## GeSi7 (Pmn21), P substituting for Ge, 1 in 4
MS-B86bl results
remark: doubtful
substitution energy: 0.31 eV

## CuSnBi (F-43m), Al substituting for Sn, 1 in 8
MACE-MPA-0+D3(BJ) (machine-learned potential) results
substitution energy: 0.31 eV

## wurtzite GaAs, bromine substitutional on arsenic, 1-in-24 replacement
DFT-LDA results
remark: doubtful: it includes the strain energy of another functional's geometry
substitution energy: 1.33 eV

## monoclinic ZrS₃ (P2₁/m), Li replacing S (Li_S) (site 1 of 3), 1 in 24
DFT-LDA results
remark: doubtful: it includes the strain energy of another functional's geometry
substitution energy: -0.68 eV

## hexagonal GeI₂ (P6₃mc), Pb replacing Ge (Pb_Ge), 1 in 8
SevenNet-l3i5 (machine-learned potential) results
remark: doubtful: it includes the strain energy of another functional's geometry
substitution energy: -0.86 eV

## wurtz-stannite Cu₂ZnSiS₄, C replacing Si (C_Si), 1 in 4
r2SCAN+D4+SOC results
substitution energy: 4.20 eV

## δ-Pd₂Al₃ (P3̄m1), Li replacing Al (Li_Al) (11-fold site), 1 in 18
r2SCAN+rVV10 results
remark: doubtful
substitution energy: 0.88 eV

## tetragonal Ti₄TaN₄ (I4/m), Hf replacing Ti (Hf_Ti), 1 in 16
HSE06 hybrid DFT results
substitution energy: 0.49 eV